Calculated properties

Mo3AlC2 MAX phase by PET-OMat-S (machine-learned potential) (remark: without LO-TO splitting) → maximum zone-center phonon frequency (no LO-TO splitting) 624 cm-1
Pb3MgSe4 (R-3m), +1.5% uniaxial strain along [1-100], other dimensions held by PET-OMAD-S (machine-learned potential) → total energy per atom referenced to zero strain 1.387 meV/atom, applied uniaxial stress (σ > 0 for tension) 1.101 GPa
Mg2ZnAs2 (Ibam), -1.5% uniaxial strain along [001] by revPBE0 → theoretical minimum direct energy gap 1.189 eV
ordered ZnS0.75Se0.25 (P-4m2) by DFT-HSE06 → theoretical band gap E_g 3.09 eV
w-InN, +1.5% biaxial strain in the (0001) plane by DFT-r2SCAN → relative change in the (0001) interplanar spacing -1.204 %
CeZnIn (P63/mmc) by LDA (VWN) → net spin moment 0.21 μ_B/atom
CdGeCl6 (R-3) by DFT-PBEsol → C33 67.27 GPa, C44 19.18 GPa, VRH Poisson's ratio 0.270, longitudinal sound speed in the polycrystalline material 3.758 km/s, shear sound speed (polycrystalline) 2.111 km/s, Debye temperature Θ_D from the average sound velocity 247.2 K
MnTiCl6 (R-3), +3.38% shear strain between [11-20] and [0001] by PBEsol+DMFT → largest lasting magnetic moment of any d shell in the paramagnetic regime 4.849 μB, largest instantaneous d-shell magnetic moment 4.865 μB
ordered Ga0.5In0.5P0.5As0.5 (Pmm2) by GW (G0W0 from r²SCAN) → theoretical band gap E_g 1.14 eV
RhNi3 (Pmmn) by MACE-MPA-0 (machine-learned potential) → lowest zone-centre optic mode frequency (negative when imaginary) 113.6 cm-1
SnSi6CGe6 (Cm) by DFT-r2SCAN → electronic density of states near the Fermi level (within about 0.4 eV) 0.066 states/eV per atom
MoSe2 (P-6m2) by HSE06+D3 → strong-absorption onset (α = 10 μm⁻¹) 2.103 eV, reflectance at 589 nm 37.42 %, refractive index n (λ = 589 nm) 4.093, Im(ñ) at 589 nm 0.475, refractive index n (λ = 193 nm) 2.195, Im(ñ) at 193 nm 2.317 [experiment: MoSe2 (2H, P63/mmc): refractive index 4.83 (at 750 nm, Kramers-Kronig reflectivity)]